DFT results

[r2SCAN] rhombohedral calcium tin oxide (space group R-3): maximum over directions of the lattice thermal conductivity (LTC) at room temperature using r²SCAN with a dispersion correction = 13.84 W m-1 K-1
[r2SCAN, with a whole hole] tetragonal Sc₂CoIn (space group P4/mmm), element: Co, hole: whole: Co K-edge XANES first-peak cross section (full core hole) = 0.019 Mb
[r2SCAN] Cu7Ge3 (space group C2/m): shear modulus of elasticity = 36 GPa, tensile modulus = 99 GPa
[r2SCAN] orthorhombic V₃GeC (space group Cmcm): lowest principal value of ρe-ph at room temperature from r2SCAN with any correction for spin-orbit interaction = 31.17 μΩ cm
[r2SCAN] tetragonal Ga₂SiTe (space group I-42d): r2SCAN electronic dielectric constant = 12.23
[r2SCAN+rVV10] Pr3SbTe2 (space group C2/m): V/N = 33 Å3/atom
[r2SCAN+rVV10, for the best-conducting or the mean polarisation] orthorhombic nickel monophosphide (space group Pbca) (remark: above a zero of ε1 at 0.32 eV that is too damped to count): energy of the first plasmon for the polarisation of highest conductivity or averaged over polarisations = 21.32 eV
[Boltzmann equation in r2SCAN] orthorhombic NaSi₂N₃ (space group Cmc2₁): fractional contribution of intermode tunnelling to κph at room temperature from the phonon Boltzmann equation in r2SCAN = 1.00 %, κL,max/κL,min at room temperature (r2SCAN, BTE) = 1.24, lattice thermal conductivity along the least conductive direction at room temperature (r2SCAN) = 34.16 W m-1 K-1, mean relative phonon linewidth at room temperature (BTE, r2SCAN) = 0.60 %, mean κ_lat at room temperature obtained by solving the phonon Boltzmann equation with r2SCAN force constants = 38.76 W m-1 K-1